Computed values

Li5Nb5WO18 (P3) was studied in r2SCANh, where its ion-clamped dielectric constant equals 4.84, its wavenumber of the lowest optical phonon at the Γ point equals 75 cm-1 and its maximum zone-center phonon frequency with LO-TO splitting equals 980 cm-1.
Within r2SCANh, ordered Sr0.5Ca0.5TaNbO6 (P-3, no. 147) is found to have an ion-clamped dielectric constant of 3.81, a wavenumber of the lowest optical phonon at the Γ point of 64 cm-1 and a maximum zone-center phonon frequency with LO-TO splitting of 801 cm-1.
Within r2SCANh, PrNdW2N6 (P2_1/m, no. 11) is found to have an ion-clamped dielectric constant of 6.24, a wavenumber of the lowest optical phonon at the Γ point of 26 cm-1 and a maximum zone-center phonon frequency with LO-TO splitting of 1005 cm-1.
Within r2SCAN, Sr3TiGeO7 (I4mm, no. 107) is found to have an ion-clamped dielectric constant of 4.39, a wavenumber of the lowest optical phonon at the Γ point of 96 cm-1, a maximum zone-center phonon frequency with LO-TO splitting of 734 cm-1, an ω_min of the polar optical modes of 96 cm-1 and a Δn(0) of 3.36.
LaSiN2F (C222_1, no. 20) was studied in r2SCANh, where its ion-clamped dielectric constant equals 4.28, its wavenumber of the lowest optical phonon at the Γ point equals 84 cm-1 and its maximum zone-center phonon frequency with LO-TO splitting equals 960 cm-1.
GdScO3 (Pnma) was studied in HSE06, on the structure from r2SCAN, where its ion-clamped dielectric constant equals 4.20.
NaBaCdGaS4 (I-4, no. 82) was studied in r2SCAN, where its ion-clamped dielectric constant equals 4.79, its wavenumber of the lowest optical phonon at the Γ point equals 68 cm-1, its maximum zone-center phonon frequency with LO-TO splitting equals 377 cm-1 and its average frequency ω_avg of the polar lattice vibrations equals 130 cm-1.
Within r2SCAN, Ba3Hf2O7 (I4/mmm) is found to have an ion-clamped dielectric constant of 4.16, a wavenumber of the lowest optical phonon at the Γ point of 64 cm-1, a maximum zone-center phonon frequency with LO-TO splitting of 685 cm-1 and an average frequency ω_avg of the polar lattice vibrations of 149 cm-1.